Calculated properties

triclinic C6H14Cl2N2O2Zn (P-1), 6 GPa / RS-DDH / computed minimum direct band gap: 6.946 eV
hexagonal Co3Pd (P-6m2), in the ferromagnetic phase / WC / computed bandgap energy: 0.00 eV
WPd3Cu2 (P4/mmm) / HSE03 / computed bandgap energy: 0.00 eV
tetragonal CaPt2ZnGa (P4/nmm) / DFT-PBEsol / DOS within ~0.2 eV of EF: 0.368 states/eV per atom / Hill shear modulus: 30.57 GPa / Young's modulus (Voigt–Reuss–Hill average): 84.42 GPa / single-crystal elastic constant C11: 137.9 GPa / single-crystal elastic constant C12: 98.63 GPa / single-crystal elastic constant C13: 106.0 GPa
orthorhombic InGa2Sc3N6 (Amm2), (001) biaxial strain, ε = -1% / PET-MAD-S 1.6 (machine-learned potential) / atomic volume: 12.6 A^3/atom
rhombohedral Sc4AuAg2Cd (R-3m), uniaxial strain ∥ [0001]: +3% / DFT-r2SCAN / unit-cell edge length a: 4.820 Å / c: 24.48 Å / density: 7.129 g/cm^3 / mean nearest-neighbour distance: 2.911 Å / minimum distance from Cd to its nearest neighbors: 3.011 Å / maximum distance from Cd to its first-shell neighbors: 3.343 Å
orthorhombic CSe2 (Pnma) / rev-vdW-DF2 / atomic volume: 28.6 A^3/atom
tetragonal CHN, 1 GPa / DFT (LDA) (remark: without LO-TO splitting) / maximum zone-center phonon frequency (no LO-TO splitting): 2866 cm-1
cubic NbV3Rh12 (Im-3m) / PET-MAD-S 1.6 (machine-learned potential) / heat of formation: -0.45 eV per atom
monoclinic WSeTe (C2/m), 65% unlike-species pairs, C2/m ordering / HSE06+D3(BJ) / computed bandgap energy: 1.38 eV
monoclinic CdMnSe2 (Cm), (001) biaxial strain, ε = -0.8% / DFT (LDA) / magnetic moment per atom: 0.00 μB/atom
Xe (Fm-3m), started as R-3m / PBEsol+D3 / atomic volume: 53.5 A^3/atom